According to optB88-vdW//rev-vdW-DF2, the reaction CH2CHO* + O* → CH2CO* + OH* on Mo(110) (remark: not checked against measurements) has a reaction energy for separately adsorbed reactants and products of 0.83 eV. According to RPBE//r2SCAN+rVV10, the etch step *RuF3 + *F → RuF4(g) (the Ru is an adatom, and takes F from the terrace) on (0001) surface of ruthenium carrying 8.9 F per nm² on the terrace (1.01 nm² cell) (remark: not checked against measurements; the path was followed in a higher electronic state) has a reaction energy excluding product desorption of -0.41 eV.